Calculated properties

We ran HSE06 on r2SCAN geometries on an In atom (bonded to 6 O; 3.93 Å from the defect) at an O vacancy (charge +2; the missing O was bonded to 2 Ga and 2 Zn; nearest metals Ga at 2.1 Å, Zn at 2.2 Å, Zn at 2.3 Å, Ga at 2.4 Å and In at 3.4 Å) in amorphous InGaZnO4 (cooled at 3 K/ps) (remark: such values missed their lab check, which had only other elements; a learned potential made the glass) and found that its ¹¹⁵In C_Q is -158 MHz.

We ran r2SCAN+rVV10 with HSE06 band edges + a hydrogenic model with r2SCAN's band mass on an interstitial Au atom (Au_i) in trigonal tellurium (remark: an unsure finite-size correction; a lower state may be missing; spin-orbit coupling matters here, and is left out; less sure for a partly filled d or f shell; this method missed its lab check) and found that its (0/+) level relative to the valence band maximum is 0.61 eV and its (0/+) level's depth below the conduction band minimum is 0.00 eV.

When a Zn atom (neighbours O at 1.83, 1.88 and 1.99 Å; nearest metal Zn at 2.88 Å; 2.19 Å from the defect) at an O vacancy (charge +2; the missing O was bonded to 2 In and 1 Zn; nearest metals In at 2.1 Å, Zn at 2.2 Å, In at 2.3 Å, Zn at 2.6 Å and Zn at 3.2 Å) in amorphous In-Zn-O with In:Zn = 1:2 is calculated with LAK on r2SCAN geometries (remark: such values missed their lab check; a learned potential made the glass), the C_Q(⁶⁷Zn) is 51.0 MHz and the ηQ is 0.62.

We ran r²SCAN on a Re-for-Zn substitution (ReZn) in orthorhombic MgZnO2 in Pmc2_1 (ordered phase of the alloy) and found that its shortest Re–O separation, defect charge 0 is 1.86 angstrom and its distance of the Re atom from the lattice site, charge 0 is 0.46 angstrom.

When an O atom (neighbours In at 2.22 Å (which has 6 O), In at 2.22 Å (5 O), In at 2.25 Å (6 O), In at 2.29 Å (5 O); 2.43 Å from the defect) at an O vacancy (charge +2; the missing O was bonded to 3 In; nearest metals In at 2.3 Å, In at 2.4 Å, In at 2.4 Å, In at 3.2 Å and In at 3.5 Å) in amorphous In-Zn-O with In:Zn = 5:1 is calculated with HSE06 ΔSCF on r2SCAN geometries (remark: not checked against measurements; a learned potential made the glass; without the cell's charged background, about 0.2 eV higher per unit of positive charge), the core-electron binding energy shift ΔCEBE of O 1s from the O mean in the defect-free film is 0.35 eV.

When a regular Si-O bond near the interface of SiO2 on relaxed Si0.25Ge0.75(001) (0.4 Å into the Si0.25Ge0.75 from interface 1, total charge 0, reaction: Si-O + H2 → Si-H + H-O) is calculated with HSE (remark: one path at one site in one model; the products have a lower arrangement; not checked against measurements), the back-reaction barrier, Eb,rev is 0.89 eV and the EFS − EIS is 1.26 eV.

When the etch step (*N)(*O)2SiF + HCl(g) → (*N)(*O)SiClF + *OH (HCl breaking the Si-O back bond) on Si2N2O (amorphous, surface groups per nm²: 1.7 NH2, 3.4 OH, 3.4 NH) (Si with F at 1.59 Å, O at 1.62 and 1.62 Å and N at 1.70 Å in the initial state, 1.62 Å bond ruptured, 1.18 nm² per cell) is calculated with r2SCAN+rVV10 (remark: not checked against measurements; a proton is already shared or passed in the adsorbed state; one patch of a glass that a learned potential made; one site of one small amorphous model; the surface is metastable, as it has a lower form), the pre-reaction adsorption energy (negative = favorable) is -0.72 eV.

We ran RPBE ΔSCF on r2SCAN+rVV10 geometries on a Ga atom (bonded to 3 Cl, and to O of the surface) of intact adsorbed GaCl3 on 0.25 ML O(fcc)/Ir(111)-(2×2) (adsorption density 0.98 nm⁻²) (remark: its lab check passed, but had no case like this; its calibration, in a metal, may not carry over; at best metastable, as a reacted form is lower) and found that its Ga 2p3/2 core-level binding energy relative to EF (calibrated against one experimental peak) is 1117.54 eV.